Computed values

According to DFT-PBEsol, Hf0.5Zr0.5O2 (Pca2₁) doped with Ce at 6.25% of the cation sublattice ((001)-oriented film, ε = -1% (biaxial), one Hf15Zr15Ce2O64 special quasirandom structure, monodomain, x1 along the long cell axis, x3 along P referenced to fluorite) (remark: not checked against measurements) has a piezoelectric constant e33 of -1.21 C/m², a piezoelectric constant e31 of -1.08 C/m², a piezoelectric constant e32 of -1.56 C/m², a piezoelectric constant e15 of -0.08 C/m² and a piezoelectric constant e24 of 0.80 C/m².
At the r²SCAN+rVV10 level, Pca2₁ Hf0.5Zr0.5O2 with 3.12% Gd on cation sites and 1.56% F on anion sites (σ = 0, Zr16Hf15GdO63F SQS (one configuration), monodomain, direction 1 = longest axis, direction 3 = +P defined from the fluorite structure) (remark: not checked against measurements) shows a piezoelectric constant e33 of -1.53 C/m², a piezoelectric constant e31 of -1.59 C/m², a piezoelectric constant e32 of -1.65 C/m², a piezoelectric constant e15 of -0.24 C/m² and a piezoelectric constant e24 of 0.68 C/m².
According to DFT-PBEsol, w-ZnO:Mg with Mg at 66.7% of cation sites ((0001)-oriented film at 0% biaxial strain, single Mg32Zn16O48 special quasirandom structure, monodomain) (remark: not checked against measurements) has a piezoelectric constant e33 of 1.61 C/m², a piezoelectric constant e31 of -0.66 C/m², a piezoelectric constant e15 of -0.43 C/m² and a piezoelectric constant e31,f of a clamped film of -1.66 C/m².
According to DFT (LDA), Ca and Hf co-doped wurtzite GaN (8.33% and 8.33% of cation sites, respectively) ((0001)-oriented film at -2% biaxial strain, single Ga40Ca4Hf4N48 special quasirandom structure, monodomain) (remark: not checked against measurements) has a piezoelectric constant e33 of 0.78 C/m², a piezoelectric constant e31 of -0.62 C/m², a piezoelectric constant e15 of -0.46 C/m² and a piezoelectric constant e31,f of a clamped film of -0.90 C/m².
According to r²SCAN+rVV10, ZrO2 (Pca2₁) doped with Ce at 6.25% of the cation sublattice ((001)-oriented film, ε = +3% (biaxial), one Zr30Ce2O64 special quasirandom structure, monodomain, x1 along the long cell axis, x3 along P referenced to fluorite) (remark: not checked against measurements) has a piezoelectric constant e33 of -2.66 C/m², a piezoelectric constant e31 of -3.85 C/m², a piezoelectric constant e32 of -2.52 C/m², a piezoelectric constant e15 of -0.69 C/m² and a piezoelectric constant e24 of 0.42 C/m².
At the DFT-HSE06 level, polar orthorhombic (Pca21) Hf0.5Zr0.5O2 with Gd on 6.25% of the cation sites, Sc on 6.25% of the cation sites and compensating vacancies on 3.12% of the O sites (stress-free, one quasi-random Hf14Zr14Gd2Sc2O62 cell, single domain, axis 1 the long one and 3 along the polarization as counted from fluorite) (remark: not checked against measurements; the polar phase is strongly distorted; functionals disagree widely) shows a piezoelectric constant e33 of -0.10 C/m².
According to DFT-PBEsol, wurtzite Al0.67Sc0.33N with Mg on 6.25% of the cation sites and compensating vacancies on 2.08% of the N sites (stress-free, Al29Sc16Mg3N47 SQS supercell, one configuration, monodomain) (remark: not checked against measurements) has a piezoelectric constant e33 of 2.86 C/m², a piezoelectric constant e31 of -0.70 C/m², a piezoelectric constant e15 of -0.26 C/m² and a piezoelectric constant e31,f of a clamped film of -2.93 C/m².
According to r²SCAN+rVV10, polar orthorhombic (Pca21) ZrO2 with La on 12.5% of the cation sites and compensating vacancies on 3.12% of the O sites (stress-free, one quasi-random Zr28La4O62 cell, single domain, axis 1 the long one and 3 along the polarization as counted from fluorite) (remark: not checked against measurements; the polar phase is strongly distorted; functionals disagree widely) has a piezoelectric constant e33 of -0.50 C/m².
At the r²SCAN+rVV10 level, Hf0.5Zr0.5O2 (Pca2₁) doped with Ti at 6.25% of the cation sublattice (σ = 0, Hf15Zr15Ti2O64 SQS (one configuration), monodomain, direction 1 = longest axis, direction 3 = +P defined from the fluorite structure) (remark: not checked against measurements) shows a piezoelectric constant e33 of -1.80 C/m², a piezoelectric constant e31 of -2.44 C/m², a piezoelectric constant e32 of -2.06 C/m², a piezoelectric constant e15 of -0.43 C/m² and a piezoelectric constant e24 of 0.68 C/m².
According to DFT-PBEsol, w-GaN:Sc with Sc at 33.3% of cation sites ((0001)-oriented film at -2% biaxial strain, single Ga32Sc16N48 special quasirandom structure, monodomain) (remark: not checked against measurements) has a piezoelectric constant e33 of 1.05 C/m², a piezoelectric constant e31 of -0.62 C/m², a piezoelectric constant e15 of -0.38 C/m² and a piezoelectric constant e31,f of a clamped film of -1.11 C/m².
At the r²SCAN+rVV10 level, B and La co-doped wurtzite AlN (4.17% and 4.17% of cation sites, respectively) (stress-free, Al44B2La2N48 SQS supercell, one configuration, monodomain) (remark: not checked against measurements) shows a piezoelectric constant e33 of 1.57 C/m², a piezoelectric constant e31 of -0.55 C/m², a piezoelectric constant e15 of -0.39 C/m² and a piezoelectric constant e31,f of a clamped film of -1.03 C/m².
At the DFT-r2SCAN level, ZrO2 in the polar orthorhombic Pca2_1 structure with Al replacing 12.5% and Si replacing 6.25% of the cations, charge-balanced by vacancies on 3.12% of the O sites (σ = 0, Zr26Al4Si2O62 SQS (one configuration), monodomain, direction 1 = longest axis, direction 3 = +P defined from the fluorite structure) (remark: not checked against measurements; the polar phase is strongly distorted) shows a piezoelectric constant e33 of -1.05 C/m², a piezoelectric constant e31 of -0.91 C/m², a piezoelectric constant e32 of -1.39 C/m², a piezoelectric constant e15 of -0.34 C/m² and a piezoelectric constant e24 of 0.54 C/m².